Computed values

formula & symmetry & system & theory & remark & result \\
\hline
bare monoclinic HfO2(-111) & - & ligand transfer O* + Htfac → O-H* + tfac* (tfac = trifluoroacetylacetonate), which hands tfac to a top Hf atom (originally bonded to 6 O), 1.31 nm² cell & r2SCAN+rVV10 & not checked against measurements & energy of adsorption before the reaction step (negative if bound) -1.54 eV; reaction energy with the separated reactants as the zero of energy -2.65 eV; reaction energy from the separated reactants to the product, in the surface's lowest form found -3.02 eV \\
Ga-Zn-O in the amorphous phase (Ga:Zn at. ratio 1:2) & - & O atom (bonded to 1 Ga and 3 Zn; 3.72 Å from the defect) at an O vacancy holding two H (charge 0; as two H on metals; the missing O was bonded to 1 Ga and 3 Zn; nearest metals Ga at 1.7 Å, Zn at 2.2 Å, Zn at 2.4 Å, Zn at 2.5 Å and Zn at 3.3 Å) & LAK on r2SCAN geometries & such values missed their lab check; a learned potential made the glass; includes a lasting rearrangement of the glass & electric quadrupole coupling constant C_Q of the O-17 nucleus -2.38 MHz \\
amorphous indium gallium zinc oxide with an atomic ratio of In:Ga:Zn = 10:1:1 & - & O atom (bonded to 3 In and 1 Zn; 3.83 Å from the defect) at interstitial H (charge +1; as a hydroxyl; nearest metals In at 2.6 Å, Ga at 2.7 Å, In at 2.7 Å, In at 3.3 Å and In at 3.4 Å) & r2SCAN meta-GGA & not checked against measurements; a learned potential made the glass; includes a lasting rearrangement of the glass; without the cell's charged background, about 0.2 eV higher per unit of positive charge; with the core hole its sign may differ & initial-state ΔBE(O 1s) vs. the O mean in the defect-free film 0.15 eV; initial-state O 1s core-level shift (CLS) from the same atom's binding energy in the pristine structure -0.05 eV \\
wurtzite Al₀.₇₅Sc₀.₂₅N with 2.08% Mg and 2.08% Si on the cation sublattice & - & fully relaxed, one Al₃₄Sc₁₂SiMgN₄₈ SQS, uniform switching through the layered hexagonal (P6_3/mmc) structure & HSE06 on r2SCAN+rVV10 geometries & - & calculated band gap (at the transition state) 3.22 eV \\
pristine GaN(101̄0) & - & surface Ga atom (bonded to 3 N, and to O of the adsorbate; level with the adsorbate-free surface's top heavy atom) beside intact adsorbed W(CO)6, coverage 1.01 × 10¹⁴ cm⁻² & r2SCAN on r2SCAN+rVV10 geometries & at best metastable, as a reacted form is lower & Ga Bader charge (ground state) 1.65 e; q_Bader(Ga) with the core hole (hole charge included) 1.95 e \\
Rh(CH2CHCHCH2)Cp adsorbed on Rh(111) precovered with 12.7 H per nm² & - & periodic surface cell of 1.57 square nanometres & RPBE//rev-vdW-DF2 & the same calculation in rev-vdW-DF2 missed its lab check on clean surfaces & formation energy (against Rh(CH2CHCHCH2)Cp(g)) 0.44 eV; adsorption energy relative to that on the clean surface (positive = destabilized) 1.01 eV \\
Al₃Ir & P6₃/mmc & Na₃As-type phase, under pure shear stress on (011̄0) along [21̄1̄0] & r2SCAN meta-GGA & not checked against measurements; the crystal gives way abruptly & engineering shear strain γ at the ideal shear strength 21.9 % \\
AlInP₂ & P4̄m2 & Agᵢ & r2SCAN with HSE06 band edges & a lower state may be missing; less sure for a partly filled d or f shell & charge-state transition level (+1/−1) referenced to the VBM 2.14 eV; charge-state transition level (+1/−1) under the CBM 0.12 eV \\
Si(111) with one Cl bonded to every outermost Si atom & - & etch step (*Si)2SiCl2 + H(g) → (*Si)SiHCl2 + *Si• (H• breaking the Si-Si back bond; once the site has reacted with 1 Cl2), in-plane supercell area: 1.15 nm2 & r2SCAN+rVV10 & this method missed its lab check on barriers; an adsorbed atom starts beneath the surface; includes the strain of a crowded layer; its electronic state is in doubt; semilocal DFT tends to lower or remove radicals' barriers; the path was followed in a higher electronic state & backward reaction barrier 2.57 eV \\
BP (F-43m) with 3.12% of the P atoms replaced by S (1.3×10²¹ cm⁻³) & - & neutral dopants on a regular lattice, r2SCAN cell of the dopant-free crystal, SOC off & r2SCAN meta-GGA & the same calculation in HSE06 missed its lab check & rigid-band electron optical effective mass of the undoped host at equal carrier density 0.414 m0; ħω_p (unscreened, undoped host in the RBA, equal electron density) 2.11 eV \\
Si₀.₅Ge₀.₅(100)-(2×1) slab whose dimer atoms each carry one Cl & - & surface Cl atom (bonded to Ge, and to Al of the adsorbate; 0.1 Å above the adsorbate-free surface's top heavy atom) beside reacted AlMe3 (split into C2H6AlCl (with Cl from the slab, on Cl) and CH3 (on Si)), coverage 0.82 × 10¹⁴ cm⁻² & HSE06 ΔSCF on r2SCAN+rVV10 geometries & its lab check passed, but had no case like this; one random arrangement of the alloy; other products may be lower & Cl 2p3/2 core-level binding energy (CLBE, from the surface's pre-adsorption vacuum level, aligned to one measured peak) 204.96 eV \\
amorphous indium gallium zinc oxide with an atomic ratio of In:Ga:Zn = 2:1:3 & - & O atom (bonded to 1 In and 2 Ga; 3.00 Å from the defect) at an O vacancy holding one H (charge -1; as H on metal; the missing O was bonded to 2 In and 1 Ga; nearest metals Ga at 2.0 Å, In at 2.4 Å, In at 2.4 Å, Zn at 3.1 Å and Ga at 3.1 Å) & LAK on r2SCAN geometries & such values missed their lab check; a learned potential made the glass; it may ionize in a larger cell; metals trap two of the electrons, and in HSE06 such forms are almost never as stable as charge +1; includes a lasting rearrangement of the glass & electric quadrupole coupling constant C_Q of the O-17 nucleus 3.06 MHz \\
added oxygen atom in amorphous W₃₆Si₁₄N₅₀ & - & in one cell, at the most stable site, with nearby atoms Si 1.67, W 2.20, W 2.51, W 2.58 Å away & r2SCAN meta-GGA & a learned potential made the glass & lowest of the three O vibrational frequencies with host atoms fixed 326 cm⁻¹; middle of the three O normal-mode frequencies in a rigid host 361 cm⁻¹; frequency of the highest of three localized O vibrations with the host held fixed 650 cm⁻¹ \\
amorphous In-Zn oxide (In:Zn = 2:1) & - & O atom (bonded to 2 In and 2 Zn; 3.45 Å from the defect) at an O vacancy (charge 0; the missing O was bonded to 4 In; nearest metals In at 1.4 Å, In at 2.0 Å, In at 2.4 Å, In at 2.8 Å and Zn at 3.7 Å) & HSE06 on r2SCAN geometries & such values missed their lab check; a learned potential made the glass; the sign means little, as η is near 1 & electric quadrupole coupling constant C_Q of the O-17 nucleus -2.20 MHz \\
AlN(10-10), with one NH2 on each top Al and one H on each top N & - & reaction N-AlMe2* + NH2 → N-AlMe(NH2)* + Me (ligand's substitution by a radical; following N-H* + AlMe3 → N-AlMe2* + CH4; the grafted Al is bonded to one N and one NH2 of the surface), 0.93 nm² cell & transition-state theory on RPBE//r2SCAN+rVV10 & not checked against measurements & log10(rate/s⁻¹) per free site from the gas at 1 Torr, 100 °C -11.8; log10(rate/s⁻¹) per free site from the gas at 1 Torr, 200 °C -8.8; log10(rate/s⁻¹) per free site from the gas at 1 Torr, 300 °C -6.8; log10(rate/s⁻¹) per free site from the gas at 1 Torr, 400 °C -5.3 \\
NiSi & Pnma & C_Ni–N_Ni defect pair, with both C and N off-center,, structure type: MnP, supercell size: 96 sites & PBEsol on rescaled r2SCAN geometries & not checked against measurements; may include binding to the vacancies beside the guests; the two sharing one site, which wasn't tried, may be lower; the interaction reaches far, so further shells and periodic images may matter & binding energy of the lowest-energy configuration found (positive = attractive) 1.165 eV \\
amorphous indium gallium zinc oxide with an atomic ratio of In:Ga:Zn = 4:1:1 & - & In atom (bonded to 6 O; 3.72 Å from the defect) at interstitial H (charge -1; as H on metal; nearest metals Zn at 1.6 Å, In at 1.9 Å, Ga at 2.8 Å, In at 2.9 Å and Ga at 3.0 Å) & LAK on r2SCAN geometries & such values missed their lab check, which had only other elements; a learned potential made the glass; usually not the lowest form at this charge; includes a lasting rearrangement of the glass & ¹¹⁵In NQCC (C_Q) 111 MHz \\
Pca2₁ HfO₂ with Ba on 6.25% and Ta on 12.5% of the cation sites & - & no applied stress, one SQS realization with cell contents Hf₂₆Ta₄Ba₂O₆₄ & DFT (PBEsol) & - & εr^S (static, mean) 25.3; static dielectric constant along the long a axis at fixed strain 22.8; static dielectric tensor component ε22 at constant strain 28.2; εc at fixed strain (static, polar axis) 24.8 \\
amorphous indium gallium zinc oxide with an atomic ratio of In:Ga:Zn = 5:1:6 & - & Zn atom (bonded to 5 O; 2.80 Å from the defect) at an O vacancy holding one H (charge +1; as H on metal; the missing O was bonded to 1 In and 2 Zn; nearest metals Zn at 1.9 Å, Zn at 2.0 Å, In at 2.3 Å, Zn at 2.8 Å and Zn at 3.1 Å) & HSE06 on r2SCAN geometries & such values missed their lab check; a learned potential made the glass; includes a lasting rearrangement of the glass; the sign means little, as η is near 1 & nuclear quadrupole coupling constant C_Q of ⁶⁷Zn -23.1 MHz \\
HfO₄Zr & Pc & W_{Hf}-Sc_{Hf}, polar orthorhombic phase, Hf and Zr in alternate (001) planes, charge 0, spin 1/2, about C1 symmetry, nucleus: O with 1 W at 1.96 Å, 2 Zr at 2.13 to 2.23 Å and 1 Sc at 2.49 Å, 1.96 Å from the atom with the most spin & DD-PBE0 on HSE06 geometries & - & isotropic hyperfine interaction with the oxygen-17 nucleus 2.19 MHz; anisotropic ¹⁷O hyperfine coupling constant b (A∥ = a + 2b) -4.26 MHz; ¹⁷O nuclear quadrupole coupling e²Qq/h -2.51 MHz; site spin magnetisation (Voronoi-cell integration) 0.024 electrons \\
substitutional Cu on a Si site at the tetragonal MoSi₂(110)/β-Si₃N₄(0001) coincidence interface & - & most compressed Si site substituted (one solute per 0.53 nm²), 3:1 commensurate cells, misorientation 29.9°, Si₃N₄ strains 3.1% and 2.8% & r2SCAN meta-GGA & not checked against measurements; an idealized interface, with no sites tried inside the Si3N4 & segregation energy relative to a substitutional site in bulk MoSi₂ (negative = favorable segregation) 0.67 eV \\
one Ag interstitial in phosphorus-doped silica glass with one P per eight Si & - & q = 0 e, averaged over the simulation cells & r2SCAN+rVV10 on r2SCAN geometries & not checked against measurements; the glass is a bond-switching model & Em for migration 10 Å away from the lowest-energy site 0.89 eV \\
a CuInP2S6-type monolayer of CuGaP2Se6 in its polar form & - & the polar form is taken with its dipole pointing up, doped by two symmetric gates, carriers at 300 K, atoms held fixed, steps are vacuum above minus below, each extrapolated to the plane midway between the outermost atoms & DFT-LDA & not checked against measurements & potential step at a hole density of 10×10¹³ cm⁻² 339.9 mV; potential step at a hole density of 3×10¹³ cm⁻² 348.0 mV; potential step at a hole density of 1×10¹³ cm⁻² 339.1 mV; electrostatic potential jump in the absence of free carriers 330.2 mV; electrostatic potential jump at a sheet electron density of 1×10¹³ cm⁻² 324.3 mV; electrostatic potential jump at a sheet electron density of 3×10¹³ cm⁻² 315.9 mV \\
surface reaction of Cu(1-dimethylamino-2-propoxide)2*, Cu(dmap)2* → Cu(CH₃N(CH₃)CH₂CH(CH₂)O)(dmap)* + H*, on Al-terminated θ-CuAl₂(001) with 3.8 CH₃ per nm² already adsorbed & - & 1.83 nm² cell, dmap: 1-dimethylamino-2-propoxide & harmonic transition-state theory on RPBE//rev-vdW-DF2 & the surface itself rearranges; the layer rearranges into a higher form than its reference, and a lower one may exist; a pose with a barely broken bond is lower; an adsorbed state may be short-lived; the search may have missed a lower arrangement of the layer; may be too fast, as any rise to the separated fragments isn't counted & log10 of the forward rate coefficient in s⁻¹ at 200 °C -2.4; log10 of the forward rate coefficient in s⁻¹ at 300 °C 0.2; log10 of the forward rate coefficient in s⁻¹ at 400 °C 2.1 \\
otherwise clean Ge(001)-2×1 & - & reaction CH3* → CH2* + H* (decomposition of an adsorbed fragment; the group's H moves to a surface Ge atom that is three or more bonds from its site) at the two atoms of one dimer (Ge-CH3 and Ge-H), 2.56 nm² cell & HSE06-D3(BJ)//r2SCAN+rVV10 & r2SCAN+rVV10 missed its lab check on barriers; a lower path may exist; may be too high, as neighbouring dimers tilt alike at a saddle; other bonds change too & backward reaction barrier 2.15 eV \\
rhombohedral AlLaO₃ & R3̄c & Sb_{Al}, spin-polarized, total moment 0 μB at charge state +2 and 1 μB at charge state +1 & HISS & one charge is never the lowest (negative U); such values missed their lab check & reorganisation energy λ for q = +2, starting at the q = +1 equilibrium geometry 1.81 eV; Huang–Rhys factor S for relaxation in charge state +2 from the geometry of charge state +1 25; effective vibrational energy ħΩ of the charge +2 state along the +2/+1 configuration coordinate 72 meV; effective vibrational energy ħΩ of the charge +1 state along the +2/+1 configuration coordinate 68 meV; PL FWHM (0 K, hole capture, initial charge +1) 0.81 eV \\
Ga-Zn-O in the amorphous phase (Ga:Zn at. ratio 5:1) & - & O atom (bonded to 3 Ga; 3.37 Å from the defect) at an O vacancy (charge +2; the missing O was bonded to 3 Ga; nearest metals Ga at 1.8 Å, Ga at 2.0 Å, Ga at 2.4 Å, Ga at 3.2 Å and Ga at 3.2 Å) & r2SCAN meta-GGA & not checked against measurements; a learned potential made the glass; without the cell's charged background, about 0.2 eV higher per unit of positive charge; with the core hole its sign may differ & initial-state ΔBE(O 1s) vs. the O mean in the defect-free film 0.01 eV; initial-state O 1s core-level shift (CLS) from the same atom's binding energy in the pristine structure -0.11 eV \\
Mg grain boundary diffusion along the Σ9 (221)[11̄0] symmetric tilt boundary in fcc Cu & - & - & RPBE & the same calculation in r2SCAN missed its lab check & E_seg relative to the most stable bulk Cu site (negative = bound) -0.27 eV \\
the reaction Al(CH3)2Cl* → Al(CH3)2* + Cl* on Al-terminated γ-TiAl(110) precovered with 6.6 I per nm² & - & 1.37 nm² cell & r2SCAN+rVV10//rev-vdW-DF2 & the same calculation in rev-vdW-DF2 missed its lab check on clean surfaces' barriers; the surface itself rearranges; the layer rearranges into a higher form than its reference, and a lower one may exist; an adsorbed state may be short-lived; may include a further rebuilding of the surface; the slab's lower magnetic state isn't used & barrier height from the adsorbed reactant to the transition state 0.77 eV \\
clean Mo(110) surface & - & band of the symmetric C-H stretch of CH3 bonded to three Mo (one mode per cell) at the reacting site after the step GaMe3 → GaMe2* + Me*, slab model with a cell area of 1.1 nm² & r2SCAN+rVV10 & such values missed their lab check in r2SCAN+rVV10; the product may have lower forms & harmonic frequency ω 2718 cm⁻¹; fundamental frequency in the Morse oscillator model 2576 cm⁻¹; harmonic frequency ω of the deuterated analog (D for H) 1961 cm⁻¹ \\
H_i in a-In-Ga-Zn-O (In:Ga:Zn = 1:2:1) & - & realization no. 6 of the 171-atom cell & HSE06 + transition-state theory with r2SCAN prefactors & a learned potential made the glass; the activation energy is too high, to judge by measurements & log10 of the effective defect diffusivity in cm²/s at 200 °C, Fermi level at the conduction band minimum, including trapping at charge -1 -11.5 \\
reaction SiH3CH3* → CH3* + SiH3* on Ru/Si-terminated CsCl-type RuSi(110) precovered with 7.2 Cl per nm² & - & periodic surface cell of 0.97 square nanometres & harmonic transition-state theory on rev-vdW-DF2 & this method missed its lab check on clean surfaces' barriers; the surface itself rearranges; the layer rearranges into a higher form than its reference, and a lower one may exist; the barrier may be too high, as the path starts above the reactants' lowest state & lg(k_rev/s⁻¹) at 300 °C, site-normalised, unit coverages 4.8 \\